Simulation summary

At the r²SCAN+rVV10 level, the reaction N2H4 → NHNH2* + H* (dissociative adsorption) on clean (-111) face of m-ZrO2 (1.33 nm² cell) (remark: this method missed its lab check on barriers; a higher saddle may lie on the way) shows an activation energy from the adsorbed state of 1.02 eV, a barrier height measured from the separated reactants of -0.93 eV and an Ea (reverse) of 0.19 eV.
According to r²SCAN+rVV10, the reaction SiH2(g) → SiH2* (addition to dangling bonds; the Si atom bridges the two sites) at two neighbouring top atoms (bare C and bare C) on diamond (111) (H-terminated apart from the reacting site) (0.88 nm² cell) (remark: this method missed its lab check on barriers; a lower path may exist; a spin crossing wasn't calculated) has an activation energy from the adsorbed state of 0.09 eV and an energy barrier of the reverse step of 1.38 eV.
At the r²SCAN+rVV10 level, the etch step F2(g) → 2 F (together on the site's own Ge), with the surface's Ge-Ge (the named bond) and Ge-F parted, and Ge-F formed (the first reaction of F2 near the Ge-Ge back bond of (*Ge)(*GeH)2GeF) on slab of Ge(110) whose top-layer atoms are each capped with one H (1.36 nm² cell) (remark: this method missed its lab check on barriers; another bond may react more easily; no saddle was found) shows a kinetic barrier from the starting point of the reaction pathway of 0.00 eV.
According to HSE06-D3(BJ)//r²SCAN+rVV10, the reaction Si-H* + Ti(NMe2)4 → Si-Ti(NMe2)3* + HNMe2 (ligand exchange on a hydrogen-ended surface) on dimerized Si0.5Ge0.5(100)-2×1 with one H adsorbed at each end of every dimer (1.22 nm² cell) (remark: not checked against measurements; a lower path may exist; one random arrangement of the alloy; the saddle covers only part of the step) has an activation energy from the adsorbed state of 0.55 eV, an ETS − E(separated reactants) of -0.24 eV, a reverse activation barrier measured from the adsorbed final state of 0.27 eV and an overall barrier height, largest energy difference between any state and a later, higher one, counting desorption of 0.55 eV.
At the rev-vdW-DF2//r²SCAN+rVV10 level, the reaction O-H* + AlH3(NEtMe2) → O-AlH2(NEtMe2)* + H2 (first ligand exchange) on α-cristobalite SiO2(101) with 4.9 single silanols per nm² (1.63 nm² cell) (remark: r2SCAN+rVV10 missed its lab check on barriers) shows an activation energy from the adsorbed state of 0.49 eV, a barrier height measured from the separated reactants of -0.36 eV and an E(TS) − E(adsorbed products) of 1.83 eV.
At the RPBE//r²SCAN+rVV10 level, the etch step Br2(g) → Br (on 1 Hf and 1 O) + Br (on 1 Hf) (Br2 breaking its Br-Br bond) on bare amorphous HfO2 surface (1.19 nm² cell) (remark: not checked against measurements; a lower path may exist; one patch of a glass that a learned potential made) shows an activation energy referenced to the starting configuration of the path of 0.27 eV, an ETS − E_separated reactants of 0.29 eV, an Eb,rev of 0.13 eV and an overall barrier (largest rise from any state to a later one) of 0.29 eV.
According to r²SCAN+rVV10, the ligand transfer O* + SO2Cl2 → O-SO2Cl* + Cl*, which hands Cl to a top W atom (originally bonded to 5 O) on uncovered monoclinic WO3 (001) (1.08 nm² cell) (remark: not checked against measurements) has an activation energy from the adsorbed state of 1.87 eV, an ETS − E_separated reactants of 1.05 eV, an Eb,rev of 2.27 eV and an overall barrier (largest rise from any state to a later one) of 1.87 eV.
At the r²SCAN+rVV10 level, the reaction Zr-O + NH3 → Zr-NH2 + H-O of one molecule with one Zr-O bond in ZrSiO4 glass (at the bond with the lowest transition state found) (remark: barely checked against measurements; a learned potential made the glass; probably about 0.2 eV too low, to judge by coupled cluster on molecules; the search is unsure in glasses with a metal; the attacked bond doesn't fully break) shows an ETS − E(lowest state of the molecule beside the bond) of 0.84 eV.
At the rev-vdW-DF2//r²SCAN+rVV10 level, the reaction C2H5* → H* + C2H4(g) (β-hydride elimination; the group's β H atom goes to a surface As atom that is bonded to its site) at two atoms of one trimer (As-C2H5 and bare As) on otherwise clean InAs(111)B-2×2 (1.92 nm² cell) (remark: not checked against measurements; a higher saddle may lie on the way; other bonds change too; the forward barrier counts from a state in which a bond has already changed; the saddle covers only part of the step; the surface rearranged as it relaxed) shows a reaction barrier referenced to the starting point of the path of 1.61 eV and a reverse activation barrier measured from the adsorbed final state of 0.52 eV.
According to r²SCAN+rVV10, the etch step (*Si)SiBr3 + Br(g) → *Si• + SiBr4(g) (Br• breaking the last Si-Si back bond; once the site has reacted with 2 HBr) on Si(111) whose top-layer Si atoms each carry one H (1.15 nm² cell) (remark: this method missed its lab check on barriers; semilocal DFT tends to lower or remove radicals' barriers; the path was followed in a higher electronic state) has an activation energy from the adsorbed state of 0.59 eV and a reverse reaction barrier with the products still adsorbed of 2.76 eV.
At the r²SCAN+rVV10 level, the ligand transfer F* + Si(CH3)3(NMe2) → NMe2* + SiF(CH3)3, which hands NMe2 to the added Al atom (originally bonded to 5 F) on α-AlF3(01-12) with an added AlF3 monomer (1.92 nm² cell) (remark: this method missed its lab check on barriers) shows an activation energy from the adsorbed state of 1.38 eV, an ETS − E_separated reactants of -0.10 eV and a reverse barrier (from the adsorbed state) of 0.92 eV.
According to r²SCAN+rVV10, the reaction Zn(C2H5)2(g) + H* → ZnC2H5* + C2H6(g) (exchange with a surface group; the molecule's C atom bonds to the surface group's H atom, and the rest of the molecule stays on the surface) at a surface N adatom on H-terminated InN(0001)-(2×2) with N adatoms (1.30 nm² cell) (remark: not checked against measurements; a barrierless path may exist; a higher saddle may lie on the way) has a reaction barrier starting from an intermediate, E_act of 1.69 eV, an ETS − E(separated reactants) of -0.13 eV and an Ea,rev (from an intermediate) of 1.89 eV.
According to RPBE//r²SCAN+rVV10, the etch step *Sn + *OH + HBr(g) → *Sn-Br + H2O(g) (HBr turning OH into H2O) on hydroxylated rutile SnO2(110), with 4.7 terminal OH and 4.7 bridging OH per nm² (1.29 nm² cell) (remark: not checked against measurements; a higher saddle may lie on the way; a lower path may exist; may be too low, as electrons may enter the slab's coarsely sampled conduction band; sensitive to the slab's thickness; the saddle covers only a later part of the step) has a kinetic barrier from the starting point of the reaction pathway of 0.75 eV.
According to HSE06-D3(BJ)//r²SCAN+rVV10, the etch step *GaF2 + *O + HF(g) + H2O(g) → *GaF2-F + *O-H + H2O(g) (HF splitting its H-F bond over GaF2 and O, with H2O as the proton's relay) on fluorine-terminated β-phase Ga2O3(010), terminal F 2.9 nm⁻², bridging F 8.7 nm⁻² (at a site with one Ga that starts bonded to F at 1.75, F at 1.99, O at 1.87, O at 1.87 and O at 2.05 Å, 1.37 nm² cell) (remark: not checked against measurements; a barrierless path may exist; a higher saddle may lie on the way; the surface is metastable, as it has a lower form) has an activation energy from the adsorbed state of 1.36 eV, an energy of the transition state with respect to the infinitely separated reactants of -1.06 eV and an overall activation barrier including desorption (largest uphill energy difference from any state to a later one) of 2.04 eV.
At the r²SCAN on r²SCAN+rVV10 geometries level, the reaction Ti-O + HCl → Ti-Cl + H-O of one molecule with one Ti-O bond in TiO2 glass (at one 1.92 Å bond picked for a low transition state, with the attacked Ti bonded to 5 O, and the leaving O to 3 Ti at angles of 101° and 131° to the bond) (remark: barely checked against measurements; a learned potential made the glass; probably about 0.2 eV too low, to judge by coupled cluster on molecules; the search is unsure in glasses with a metal; next to no barrier is left with zero-point energy; the attacked bond doesn't fully break) shows an ETS − E(lowest state of the molecule beside the bond) of 0.02 eV.
At the rev-vdW-DF2//r²SCAN+rVV10 level, the ligand transfer O* + BF3 → O-BF2* + F*, which hands F to a top Zn atom (originally bonded to 3 O) on ZnO(10-10) (wurtzite, P6_3mc, bare surface) (1.34 nm² cell) (remark: not checked against measurements; a higher saddle may lie on the way) shows an activation energy from the adsorbed state of 0.46 eV.
At the RPBE//r²SCAN+rVV10 level, the etch step (*N)SiF3 + CHF3(g) → *N(CHF2) + SiF4(g) (CHF3 breaking the last Si-N back bond; once the site has reacted with 2 HF) on β-Si3N4(0001) with 6.0 NH2 and 6.0 NH per nm² (1.50 nm² cell) (remark: r2SCAN+rVV10 missed its lab check on barriers) shows an activation energy from the adsorbed state of 3.60 eV, an energy of the transition state with respect to the infinitely separated reactants of 3.77 eV, an E(TS) − E(adsorbed products) of 3.99 eV and an overall activation barrier including desorption (largest uphill energy difference from any state to a later one) of 3.77 eV.
According to r²SCAN+rVV10, the ligand transfer F* + In(CH3)3 → CH3* + InF(CH3)2, which hands CH3 to a top Al atom (originally bonded to 3 O and 3 F) on fluorinated α-Al2O3(0001) with 15.3 F/nm² (1.37 nm² cell) (remark: this method missed its lab check on barriers) has an activation energy from the adsorbed state of 1.34 eV, an ETS − E_separated reactants of 0.89 eV, a reverse reaction barrier with the products still adsorbed of 0.60 eV and a maximum energy climb along the path through desorption, from any state to a later one of 2.09 eV.
At the r²SCAN+rVV10 level, the reaction In-O + NH3 → In-NH2 + H-O of one molecule with one In-O bond in InGaZnO4 glass (at one 2.12 Å bond picked for a low transition state, with the attacked In bonded to 6 O, and the leaving O to 1 Zn and 2 In at angles of 116° and 138° to the bond) (remark: barely checked against measurements; a learned potential made the glass; other bonds change too; probably about 0.2 eV too low, to judge by coupled cluster on molecules; the search is unsure in glasses with a metal; includes the molecule's move from another atom, where it may react more easily) shows an ETS − E(lowest state of the molecule beside the bond) of 0.42 eV.
At the HSE06-D3(BJ)//r²SCAN+rVV10 level, the reaction Sn (adatom) + Si (top layer) → Sn (top layer) + Si (adatom) (an adatom's exchange into the top layer) on clean Si(001)-2×1, strained by +1.5% in its plane (2.44 nm² cell) (remark: not checked against measurements; a higher saddle may lie on the way; its electronic state is in doubt) shows an activation barrier of 1.29 eV and an energy barrier of the reverse step of 1.09 eV.
At the r²SCAN+rVV10 level, the reaction AsH2C(CH3)3(g) + CH3* → AsHC(CH3)3* + CH4(g) (exchange with a surface group; the molecule's H atom bonds to the surface group's C atom, and the rest of the molecule stays on the surface) at a surface Ga atom on otherwise clean c(4×4)α-reconstructed GaAs(001) (a neighbouring As bears H, the dimer is the middle one of its block, 1.28 nm² cell) (remark: not checked against measurements) shows an activation energy from the adsorbed state of 1.54 eV, an ETS − E(separated reactants) of 0.59 eV and a reverse activation barrier measured from the adsorbed final state of 0.94 eV.
According to rev-vdW-DF2//r²SCAN+rVV10, the reaction N2H4 → NHNH2* + H* (dissociative adsorption) on W(110)-(2×1)-O surface (0.5 ML, threefold hollow sites) (1.13 nm² cell) (remark: r2SCAN+rVV10 missed its lab check on barriers) has an activation energy from the adsorbed state of 0.58 eV, an ETS − E(separated reactants) of -0.95 eV and an energy barrier of the reverse step of 0.35 eV.
At the r²SCAN+rVV10 level, the etch step ClF3(g) → ClF2 (on 1 S and 1 Zn) + F (on 1 Zn) (ClF3 breaking its Cl-F bond) on bare zinc-blende ZnS(110) (1.22 nm² cell) (remark: not checked against measurements; a barrierless path may exist) shows an activation energy from the adsorbed state of 0.08 eV, an ETS − E_separated reactants of -1.15 eV and an Eb,rev of 0.34 eV.
At the rev-vdW-DF2 on r²SCAN+rVV10 geometries level, the reaction Zn-O + H2 → Zn-H + H-O of one molecule with one Zn-O bond in Zn2SiO4 glass (at one 3.4 Å bond picked for a low transition state, with the attacked Zn bonded to 3 O, and the leaving O to 1 Si and 1 Zn at angles of 107° and 120° to the bond) (remark: barely checked against measurements; a learned potential made the glass; other bonds change too; probably about 0.2 eV too low, to judge by coupled cluster on molecules; the search is unsure in glasses with a metal; reducing the cations instead may be far more favourable; the attacked bond doesn't fully break) shows an ETS − E(lowest state of the molecule beside the bond) of 0.10 eV.